First-principles data

formula	space group	functional	result	measured
Au1 Ca1	I4₁/amd	PBE	ρ 7.54 g/cm³; energy relative to the most stable decomposition products 22 meV atom⁻¹; E_coh 3.27 eV atom⁻¹; electronic DOS g(EF) 0.54 per eV per atom	-
delafossite CuFeO2	R-3m	r2SCAN+U	ρ 5.50 g/cm³; energy relative to the most stable decomposition products 9 meV atom⁻¹	density 5.41 g/cm³ (delafossite)